Computed values

PBE0-D4//rev-vdW-DF2 predicts that solid Ti(iPr-amd)2Cl2 (hypothetical molecular crystal isostructural with its zirconium counterpart, space group P21/c, 8 formula units per primitive cell) (remark: the same calculation in rev-vdW-DF2 missed its lab check on differences between like compounds; the crystal wasn't fully relaxed) has an electronic sublimation energy (no vibrational corrections) of 112.0 kJ mol⁻¹, a heat of sublimation at 298 K (approximated as static energy − 2RT) of 107.1 kJ mol⁻¹ and a DFT-D4 dispersion term in the electronic sublimation energy of 125.2 kJ mol⁻¹.
RPBE ΔSCF on r²SCAN+rVV10 geometries predicts that a Cl atom (bonded to Ga, and to Rh of the surface; one of 2 alike) of intact adsorbed GaCl3 on Rh(111) (clean surface) (surface coverage 1.01 nm⁻²) (remark: its lab check passed, but had no case like this; at best metastable, as a reacted form is lower) has a Cl 2p3/2 core-level binding energy relative to EF (calibrated against one experimental peak) of 198.12 eV.
r²SCAN on HSE06 geometries gives the hafnium–magnesium complex (HfAl–MgAl) in 2H-aluminum nitride (spin-1/2 center with charge +1, near-Cs symmetry) an integrated spin density summed over all Al sites of -0.01 electrons, an integrated spin density summed over all Hf sites of 0.00 electrons, an integrated spin density summed over all Mg sites of 0.02 electrons and an integrated spin density summed over all N sites of 0.98 electrons.
r²SCAN on HSE06 geometries gives iridium on the titanium site (IrTi) in tetragonal strontium titanate (charge +1, spin 1, about C1 symmetry, nucleus: O with 1 Ir at 1.96 Å, 1 Ti at 2.00 Å and 2 Sr at 2.65 to 2.75 Å, 1.96 Å from the atom with the most spin, mean of 2 alike) (remark: some of the distortion may be the host's own; in a test radical the isotropic part was over 25% off the all-electron value) a ¹⁷O isotropic hyperfine coupling constant of -4.10 MHz and a ¹⁷O dipolar hyperfine coupling T (A∥ = a_iso + 2T) of -5.68 MHz.
rev-vdW-DF2//r²SCAN+rVV10 gives the etch step F2(g) → 2 F (together on the site's own Ge), with the surface's Ge-Ge (the named bond) and Ge-F parted, and Ge-F formed (the first reaction of F2 near the Ge-Ge back bond of (*Ge)(*GeH)2GeF) on Ge(110), with one H on each top Ge atom (1.36 nm² cell) (remark: not checked against measurements) a pre-reaction adsorption energy (negative = favorable) of -0.18 eV and a reaction energy from separated reactants to product of -5.90 eV.
DD-PBE0 on r²SCAN geometries predicts that an extra Co atom in amorphous LaAlO3 (mean over cells' lowest sites) (remark: not checked against measurements; a learned potential made the glass; an electronic state is unsure) has a transition level ε(−1/0) measured from the VBM of 5.64 eV.
r2SCAN gives ferroelectric orthorhombic ZrO2 (space group Pca21) with 1.56% of the anion sites occupied by Se (unclamped Zr32O63Se supercell, homogeneous polarization inversion via centrosymmetric Pbcm, O shifting across the cation planes) (remark: not checked against measurements) a ferroelectric switching barrier of 119.8 meV per formula unit, an energy of the switched state referenced to the as-built state, dopants staying on the same sites of 0.1 meV per formula unit and a ½ΔP on switching, c-axis component of 64.5 μC cm⁻².
r2SCAN predicts that manganese on the cadmium site (MnCd) in cubic cadmium sulfide [F-43m] has a number of unpaired spins in charge state 0 of 5 and a m_loc(Mn), q = 0, PAW-sphere projection of 4.38 μ_B.
BEEF-vdW on rev-vdW-DF2 geometries gives an ordered monolayer of the alkyne C8H6 (R-C≡CH → RCC* + ½ H2, R = phenyl) on clean (110) facet of RuAl (remark: not checked against measurements; r2SCAN+rVV10's magnetism here may be an artefact; a small difference, which magnifies errors) a ΔE per added molecule (3.19 → 3.99 molecules/nm², ΔE < 0 favorable) of -2.5 eV.
RPBE on r²SCAN geometries gives vacancy-mediated migration of antimony in pentatitanium trisilicide [P63/mcm] (from Sb_Ti plus V_Ti, ground-state pair has Sb moved to the Si sublattice, rich-limit chemical potentials from the elements or vanishing vacancy formation energy, competing compounds neglected) (remark: the same calculation in r2SCAN missed its lab check; an upper bound; diffusion in real samples may be far faster) a Ti-rich activation energy for diffusion via equilibrium vacancies of 4.43 eV and a Si-rich activation energy for diffusion via equilibrium vacancies of 3.23 eV.
PBE0-D3(BJ)//ωB97X-D3(BJ) predicts that the gas-phase protolysis Pt(CH3)2(NH2)Cp + NH3 → Pt(CH3)(NH2)2Cp + CH4 (remark: the same calculation in ωB97M-V missed its lab check on transition metals' reaction enthalpies) has a ΔH_rxn at 298 K of 29.9 kJ mol⁻¹.
PBEsol gives the band of the Si-H stretch of SiH bonded to two Si and Sn (one mode per cell) at the reacting site before the step H* + H* → H2(g) (at neighbouring atoms of two dimers in one row (Si-H and Sn-H)) on Si(001)-2x1 with a chemisorbed H layer (2.4 nm² supercell) a harmonic normal-mode frequency of 2099 cm⁻¹.
r²SCAN-D4//ωB97X-D3(BJ) gives the pre-reaction complex of the gas-phase protolysis NbI5 + HN(CH3)2 → Nb(N(CH3)2)I4 + HI (spin singlet) (remark: not checked against measurements) an enthalpy relative to the separated reactants at 298 K of -88.5 kJ mol⁻¹.
a collision-limit estimate on ωB97M(2)//PBE0-D3(BJ) gives the gas-phase reaction AlMeCl2(OH2) → AlMeCl2 + H2O (remark: not checked against measurements) an upper limit of log10 k∞ (k∞ in s⁻¹) at 200 °C of 7.0, an upper limit of log10 k∞ (k∞ in s⁻¹) at 300 °C of 8.8 and an upper limit of log10 k∞ (k∞ in s⁻¹) at 400 °C of 10.0.
HSE06 predicts that the nitrogen–sulfur complex (NO–SO) in monoclinic gallium oxide (charge 0, spin 1/2, on the O site with 3 Ga at a mean 1.91 Å and the O site with 3 Ga at a mean 1.87 Å, about C1 symmetry, nucleus: Ga with 4 O at 1.83 to 1.86 Å, 3.29 Å from the atom with the most spin) (remark: this charge is never the stable one) has an atomic spin population (Voronoi partitioning) of -0.001 electrons and a PAW-sphere p spin population of the atom of -0.001 electrons.
r²SCAN+rVV10 on r²SCAN geometries predicts that cleavage along the (010) plane of titanium disilicide [Cmcm] (C49, lattice axes ordered a < c < b, fracture plane in a 1.57 Å gap between atomic planes, Si in the outer layer of each face) (remark: not checked against measurements) has a relaxed W_sep (1×1 cell, total for the two surfaces) of 4.07 J/m², an unrelaxed work of separation (both surfaces combined) of 4.16 J/m² and a peak cohesive stress in unrelaxed cleavage, approximated by the stress at r2SCAN's peak-stress opening of 29.7 GPa.
r2SCAN gives the boron–vacancy complex (BGa–VN) in wurtzite gallium nitride (Cs-symmetric defect, net charge +3) a mean B–N distance (defect B to 3 N neighbours) of 1.524 Å and a net spin magnetic moment of 0 μ_B.
r2SCAN predicts that an O atom (of a hydroxyl; neighbours Zn at 2.08 Å (which has 4 O), In at 2.17 Å (6 O), Zn at 2.21 Å (6 O); H at 0.972 Å; 0.97 Å from the defect) at interstitial H (charge +1; as a hydroxyl; nearest metals Zn at 2.5 Å, In at 2.6 Å, Zn at 2.7 Å, Ga at 2.9 Å and Zn at 2.9 Å) in amorphous oxide with a metal composition of In:Ga:Zn = 2:1:1 (remark: not checked against measurements; a learned potential made the glass; includes a lasting rearrangement of the glass; without the cell's charged background, about 0.2 eV higher per unit of positive charge; with the core hole its sign may differ) has an initial-state ΔBE(O 1s) vs. the O mean in the defect-free film of 1.12 eV and a defect-induced initial-state shift in the O 1s binding energy of the same atom of 0.93 eV.
harmonic transition-state theory on optB88-vdW//rev-vdW-DF2 gives the reaction (CH3)2NNH2* → N(CH3)2* + NH2* on Mo(110) precovered with 2.9 (CH3)3CN per nm² (1.75 nm² cell) (remark: the same calculation in rev-vdW-DF2 missed its lab check on clean surfaces' barriers; any barrier to entering the layer is left out; may be too fast, as any rise to the separated fragments isn't counted) a log10 of the reactive sticking coefficient at 300 °C, neglecting site blocking by the layer of -2.7.
r2SCAN gives a Ga atom (bonded to 4 O; 2.95 Å from the defect) at an O vacancy with one H 2.6 Å away (charge -1; as H on metal; the missing O was bonded to 3 In; the metals nearest to the vacant site are In at 1.6 Å, In at 2.2 Å, In at 2.5 Å, In at 2.8 Å and Ga at 3.0 Å) in a-InGaO (In:Ga = 3:1) (remark: not checked against measurements; a learned potential made the glass; it may ionize in a larger cell; metals trap two of the electrons, and in HSE06 such forms are almost never as stable as charge +1; without the cell's charged background, about 0.2 eV higher per unit of positive charge; with the core hole its sign may differ) an initial-state ΔBE(Ga 1s) vs. the Ga mean in the defect-free film of 0.03 eV and a defect-induced initial-state shift in the Ga 1s binding energy of the same atom of -0.02 eV.
PBEsol gives the band of the O-H stretch of weakly hydrogen-bonded OH bonded to Si (2 modes per cell) at the reacting site after the step O-H* + HfCl4 → O-HfCl3* + HCl on (101) surface of α-cristobalite SiO2 with 4.9 Q³ silanols/nm² (1.6 nm² supercell) (remark: the product may have lower forms) a mean length of the bonds involved in the stretch of 0.978 Å.
r²SCAN+rVV10 predicts that one Sr atom on free-standing monolayer 1H-MoSe2 with one Se vacancy in the upper face (remark: this method missed its lab check) has an adsorption energy at the most stable site, relative to the isolated atom (positive = bound) of 4.17 eV, an energy of the transition state for crossing the sheet, with the free atom as zero of 2.57 eV, an energy relative to bulk Sr at its deepest site of -2.19 eV, a transition-state energy of through-layer migration, bulk strontium as reference of 4.55 eV, a ΔE_min (ref. adatom on pristine sheet) of -2.71 eV and a transition-state energy for passing through the sheet, relative to an adatom on the pristine sheet of 4.03 eV.
LAK on r²SCAN geometries predicts that an In atom (bonded to 5 O; to 6 O without the defect; 2.48 Å from the defect) at an O vacancy (charge +2; the missing O was bonded to 2 In, 1 Ga and 1 Zn; nearest metals In at 2.3 Å, In at 2.5 Å, Ga at 2.5 Å, Zn at 2.5 Å and In at 3.3 Å) in amorphous In-Ga-Zn oxide (In:Ga:Zn = 1:2:1) (remark: such values missed their lab check, which had only other elements; a learned potential made the glass) has a ¹¹⁵In NMR quadrupolar coupling parameter C_Q of 341 MHz.
HSE06 ΔSCF on r²SCAN+rVV10 geometries predicts that an O atom (in C2H6GaO; bonded to H and Ga, and to Hf of the surface) of the adsorbed product of the step O-GaEt2* + H2O → O-GaEt(OH)* + C2H6 (earlier: GaEt3 binds at O-H and loses Et as C2H6) on OH-terminated m-HfO2(-111) (terminal OH: 2.3 nm⁻², bridging OH: 2.3 nm⁻²) (surface coverage 0.76 nm⁻²) (remark: its lab check passed, but had no case like this; the product may have lower forms) has an EB(O 1s) (adsorbate-free surface E_vac = 0, calibrated to one experimental line) of 537.17 eV and a ΔEB(O 1s) relative to the substrate line of 1.98 eV.
LAK on r²SCAN geometries predicts that an O atom (bonded to 1 In and 2 Zn; to 2 In and 2 Zn without the defect; 3.04 Å from the defect) at an O vacancy holding one H (charge -1; as H on metal; the missing O was bonded to 3 In and 1 Zn; nearest metals In at 2.0 Å, In at 2.0 Å, Zn at 2.3 Å, In at 2.7 Å and Zn at 3.2 Å) in amorphous In-Ga-Zn oxide (In:Ga:Zn = 4:2:3) (remark: such values missed their lab check; a learned potential made the glass; it may ionize in a larger cell; metals trap two of the electrons, and in HSE06 such forms are almost never as stable as charge +1) has a ¹⁷O NMR quadrupolar coupling parameter C_Q of 2.97 MHz.
RPBE//rev-vdW-DF2 gives the AlCl3/NiAl(110) adsorption system (Al/Ni-terminated, 3.2 PF3/nm² preadsorbed) (0.94 nm² surface supercell) (remark: the same calculation in rev-vdW-DF2 missed its lab check on clean surfaces) an E_ads (negative if bound) of 0.36 eV and a coverage-induced change in adsorption energy from the clean surface (positive if weaker) of 1.14 eV.
LDA gives AlN, layered hexagonal, buckling suppressed by constraint, cation-site dopants Ca (16.7%) and Si (16.7%) (on a wurtzite-phase (0001) template at -2% epitaxial strain, single quasirandom Al32Ca8Si8N48 supercell) (remark: not checked against measurements) an energy difference from the wurtzite film, E − E_film(wurtzite) of 553.8 meV per formula unit.
r2SCAN predicts that an O atom (bonded to 3 Ga; 3.67 Å from the defect) at interstitial H (charge -1; as H on metal; nearest metals Zn at 1.6 Å, Ga at 1.8 Å, Ga at 2.7 Å, Ga at 2.8 Å and Ga at 2.8 Å) in a-GaZnO (Ga:Zn = 5:1) (remark: not checked against measurements; a learned potential made the glass; usually not the lowest form at this charge; without the cell's charged background, about 0.2 eV higher per unit of positive charge; with the core hole its sign may differ) has an initial-state ΔBE(O 1s) vs. the O mean in the defect-free film of 0.95 eV and a defect-induced initial-state shift in the O 1s binding energy of the same atom of -0.14 eV.
r2SCAN predicts that an O atom (bonded to 4 In; 2.75 Å from the defect) at an O vacancy holding one H (charge +1; as H on metal; the missing O was bonded to 1 In and 2 Ga; nearest metals Ga at 1.6 Å, In at 2.5 Å, Ga at 2.8 Å, Ga at 2.8 Å and In at 3.2 Å) in amorphous oxide with a metal composition of In:Ga:Zn = 2:3:1 (remark: such values missed their lab check; a learned potential made the glass; includes a lasting rearrangement of the glass) has a ¹⁷O NMR quadrupolar coupling parameter C_Q of 1.37 MHz and a η (EFG) of 0.73.
HSE06 predicts that V_O–2H complex near the interface of a-SiO2 on a-InGaZnO4 (at a depth of 6.3 Å in amorphous InGaZnO4 from interface 2) (remark: one site in one model; the passivant doesn't stay bonded at the defect; its depth differs with its charge) has a total spin moment in charge state +4 of 0.00 μ_B.
r2SCAN gives Pb-doped GaAs (F-43m, 6.25% of Ga sites substituted, 1.4×10²¹ cm⁻³) (neutral dopants arranged periodically, fixed undoped r2SCAN cell, without spin-orbit interaction) (remark: not checked against measurements; its carriers are neither clearly free nor bound; the conduction band edge is ill-defined) a doping-induced conduction band edge shift ΔEc for the lowest split level (majority spin) of -0.319 eV, a spectral weight carried by the lowest component of the split majority-spin conduction band edge of 65 %, a change in energy on doping of the second-lowest component of the split majority-spin conduction band edge of 0.219 eV and a majority-spin spectral weight of the second-lowest split conduction-band-edge level of 34 %.
r2SCAN gives a Ga atom (bonded to 5 O; 2.30 Å from the defect) at an O vacancy holding two H (charge +2; as one H on metal and a hydroxyl; the missing O was bonded to 2 Ga and 1 Zn; nearest metals Ga at 1.8 Å, Ga at 1.9 Å, Zn at 2.6 Å, Ga at 2.9 Å and Ga at 3.7 Å) in amorphous In-Ga-Zn oxide (In:Ga:Zn = 1:4:1) (remark: such values missed their lab check; a learned potential made the glass) a ⁷¹Ga quadrupole coupling C_Q (eQV_zz/h) of 10.3 MHz and a η (EFG) of 0.70.